According to RPBE, Ga at the Σ17(410)[001] STGB in fcc Cu (solute coverage of one atom per 0.79 nm²) (remark: the same calculation in r2SCAN missed its lab check) has a segregation energy at the preferred site with respect to the substitutional position in bulk Cu (negative = exothermic) of -0.15 eV.